DFT results

| crystal | space group | system | theory | remark | result |
|---|---|---|---|---|---|
| Ru$_3$CuAl$_2$ intermetallic | P-3m1, trigonal | (11-20) facet, 8.4 Å thick layer | GGA-PBEsol | - | density of states N(E) averaged over approximately E$_F$ ± 0.2 eV 1.070 states/eV per atom |
| D019 MoCo$_3$ | P6$_3$/mmc, hexagonal | Ca-for-Co substitution (Ca$_{\mathrm{Co}}$), site fraction 1/18 | BEEF-vdW | - | density of states N(E) averaged over approximately E$_F$ ± 0.4 eV 0.997 states/eV per atom; spin polarization around the Fermi energy -2.87 %; total spin magnetic moment of the cell 3.854 μ_B; largest local spin magnetic moment μ$_{spin}$ 0.485 μ_B |
| ruthenium boride Ru$_7$B$_3$ | P6$_3$mc, hexagonal | O-for-B substitution (O$_{\mathrm{B}}$), site fraction 1/12 | MACE-MPA-0 (machine-learned potential) | - | substitutional energy 1.46 eV |
| MnFeAl$_4$ intermetallic | P4/mmm, tetragonal | (101) facet, 8.5 Å thick layer | GGA-PBEsol | doubtful | theoretical electronic band gap 0.00 eV |
| barium azide | P2$_1$/m, monoclinic | (010) facet, 6.5 Å thick layer | GGA-PBEsol | - | electron affinity χ 1.37 eV |
| tantalum vanadium oxide TaVO$_5$ | P4/n, tetragonal | (100) facet, 3.4 Å thick layer | MS1 | doubtful: the cell's symmetry or starting geometry may have kept it from a lower structure | ionization potential (IP) 6.66 eV |
| Cu$_2$SiTe$_3$ | Cc, monoclinic | (010) facet, 12.5 Å thick layer | GGA-PBEsol | - | γ$_{surf}$ 0.41 J/m2 |
| SrZnGa | Imm2 | (100) surface, 6.9 Å film | GGA-PBEsol | - | work function 3.26 eV |
| Mo$_2$CoAl$_9$ intermetallic | P1, triclinic | neutral Al vacancy (V$_{\mathrm{Al}}$) (site 5 of 5), supercell of 36 atoms | HISS | - | density of states N(E) averaged over approximately E$_F$ ± 0.4 eV 0.315 states/eV per atom |
| MgPt$_2$Ga intermetallic | P4/mmm, tetragonal | - | r²SCAN | - | density of states N(E) averaged over approximately E$_F$ ± 0.4 eV 0.237 states/eV per atom |
| BaCd2 | Imma | (110) surface, 4.4 Å film | HSE12 | doubtful | theoretical smallest valence-to-conduction band gap at the same k-point 0.458 eV |
| Cu$_4$Cd$_2$HfSnS$_8$ | Amm2, orthorhombic | - | GGA-PBEsol | doubtful: it relaxed to a cell whose proportions differ from the given one's by over 8% | formation energy per atom -0.59 eV atom⁻¹ |
| MnTe2 | P-3m1 | Fe substituting for Mn, 1 in 9 | HSE06 | - | largest local spin magnetic moment μ$_{spin}$ 4.014 μ_B |
| IrIn3 | P42/mnm | Tl substituting for In (2-fold site), 1 in 24 | PET-OMAD-S (machine-learned potential) | - | substitutional energy 0.47 eV |
| potassium copper oxide K$_2$CuO$_2$ | - | film with its surfaces parallel to the (110) planes, thickness t ≈ 11 Å (ordered-cell indices), Hg substitution at the outermost Cu sites | HSE06 | - | largest local spin magnetic moment μ$_{spin}$ 0.489 μ_B |
| Pt$_5$SSe$_4$Te$_5$ | P3m1, trigonal | neutral Se vacancy (V$_{\mathrm{Se}}$) (site 2 of 4), pure-element reservoirs, 45-atom supercell | PET-OMat-S (machine-learned potential) | doubtful: it includes the strain energy of another functional's geometry | formation energy E$_f$ 1.34 eV |